Simulation summary

Sr3BiO6 (R-3) / r²SCAN / unit-cell edge length a: 6.207 Å / cell length c: 14.78 Å
CrCo3 (P4/mmm) / r²SCAN / unit-cell edge length a: 2.453 Å / cell length c: 7.261 Å
intermetallic NbCo2Pt (P4/mmm, No. 123) / r²SCAN / unit-cell edge length a: 3.809 Å / cell length c: 3.631 Å
HfGe (Fm-3m), As substituting for Ge, 1 in 16 / r²SCAN / unit-cell edge length a: 5.417 Å / avg. dopant–NN distance (6 neighbors): 2.719 Å / volumetric strain based on volume per atom: 0.009 %